crystal; symmetry; functional; result
Pd3CoO6; Cmmm, No. 65; r²SCAN+U; distance to the next valence band of its spin 0.43 eV
Ga2CaTe4; Cccm, No. 66; r²SCAN+rVV10; "elastic constant (C11) 79.3 GPa; elastic constant (C12) 16.8 GPa; elastic constant (C13) 15.0 GPa; elastic constant (C22) 55.3 GPa; elastic constant (C23) 13.5 GPa; elastic constant (C33) 58.5 GPa"
Ca5Ge2P6; Pbam, No. 55; DFT (r2SCAN); "hole mass (along c) 0.20 m_e; hole mass (along b) 1.7 m_e; hole mass (along a) 12 m_e"
Cu3Pt7; C2/m, No. 12; DFT (r2SCAN); "colour CIELAB (L*) 88; colour CIELAB (a*) -1; colour CIELAB (b*) 5; colour CIELAB (C*) 5"
MoY2Te3O12; Pnma, No. 62; r²SCAN+rVV10; "electron mass (along b) 0.99 m_e; electron mass (along c) 3.1 m_e; electron mass (along a) 44 m_e"
ZrAg2F8; P-3m1, No. 164; DFT (r2SCAN); "hole mass (in the ab plane) 28 m_e; hole mass (along c) 0.21 m_e"
Sc8CSe3S3; R-3m; DFT (r2SCAN); energy of formation -1.71 eV per atom
In2LaSr3; Pmc2_1, No. 26; DFT (r2SCAN); "nearest neighbours (Sr–In) 3.32 Å; nearest neighbours (La–In) 3.39 Å"
BiBa3Te2O9; P-3m1, No. 164; DFT (r2SCAN); "colour CIELAB (L*) 46; colour CIELAB (a*) 0.00; colour CIELAB (b*) -9; colour CIELAB (C*) 9"
Eu2CdTl; Fm-3m; DFT (r2SCAN); "electrons per atom (filled shells, Eu 5d) 1.7; band centre from the Fermi level (filled shells, Eu 5d) -2.09 eV; electrons per atom (filled shells, Eu 4f) 6.9; band centre from the Fermi level (filled shells, Eu 4f) -0.46 eV; electrons per atom (filled shells, Cd 4d) 9.9; band centre from the Fermi level (filled shells, Cd 4d) -9.04 eV"
Li3Fe2(AsO4)3; P21/c; r²SCAN+U; "mean Bader charge (Li) 0.90 e; mean Bader charge (Fe) 2.03 e; mean Bader charge (As) 2.86 e; mean Bader charge (O) -1.28 e"
Li2Sn(OH)6·2H2O; P2_1/c, No. 14; hybrid DFT (HSE06); calculated band gap 6.09 eV
PdTi2P2; P6_3/mmc, No. 194; DFT (r2SCAN); "field gradient Vzz (Ti) -0.20 ×10²¹ V/m²; field gradient's asymmetry (Ti) 0.00; quadrupole coupling size (Ti) 1.18 MHz; highest NQR line (Ti) 0.254 MHz"
Na3Mn2NpS6; C2/m; hybrid DFT (HSE06); calculated gap of one spin 3.58 eV
HfPtGa2; Cmcm; DFT (r2SCAN); "unscreened plasma energy of free electrons 4.13 eV; least unscreened plasma energy over polarisations 3.79 eV; lowest plasmon 16.99 eV; sunlight absorbed by an opaque piece 46 %; daylight through a 10 nm film 22 %; width of hyperbolic range 0.00 eV"
Ca4InO5; I4/m; DFT (r2SCAN); "states at the Fermi level per eV per atom of its element (Ca 3d) 0.013; states at the Fermi level per eV per atom of its element (In 5s) 0.37; states at the Fermi level per eV per atom of its element (In 5p) 0.043; states at the Fermi level per eV per atom of its element (O 2p) 0.059"
FeMg10O11; P-1, No. 2; r²SCAN+U; "elastic constant (C44) 140 GPa; elastic constant (C55) 125 GPa; elastic constant (C66) 122 GPa; elastic constant (C14) -6.2 GPa; elastic constant (C15) -16.1 GPa; elastic constant (C16) -11.7 GPa"
V2NiS5; Cmcm, No. 63; hybrid DFT (HSE06); calculated band gap 0.00 eV
SnGaSc2; P2_1/m, No. 11; DFT (r2SCAN); "elastic constant (C11) 161 GPa; elastic constant (C12) 38.6 GPa; elastic constant (C13) 50.5 GPa; elastic constant (C22) 146 GPa; elastic constant (C23) 54.7 GPa; elastic constant (C33) 126 GPa"
GaCu2LaSi; P4/nmm, No. 129; DFT (r2SCAN); "interband ε2 (0.5 eV) 53; interband ε2 (0.75 eV) 30; interband ε2 (1 eV) 21; interband ε2 (1.25 eV) 16; interband ε2 (1.5 eV) 14; interband ε2 (2 eV) 14"
Ba2LaPdO6; Fm-3m; DFT (r2SCAN); "interband ε2 (0.5 eV) 4.2; interband ε2 (0.75 eV) 2.0; interband ε2 (1 eV) 2.2; interband ε2 (1.25 eV) 0.94; interband ε2 (1.5 eV) 0.47; interband ε2 (2 eV) 0.16"
VTeS2; P2/m, No. 10; r²SCAN+rVV10; "resistivity times mean free path along worst axis 194 ×10⁻¹⁶ Ω m²; spin polarisation of current -20 %"
C18H16Cl2N4Pd; P-1, No. 2; r²SCAN+rVV10; "electron density of states mass 14 m_e; effective density of conduction states at 300 K 1.3e+21 per cm³; distance to the next conduction band 0.90 eV; hole mass 12 m_e; hole density of states mass 13 m_e; effective density of valence states at 300 K 1.2e+21 per cm³"
Ba2Cu2SbAs; P-6m2; r²SCAN+rVV10; "interband ε2 (3 eV) 7.9; interband ε2 (5 eV) 7.6"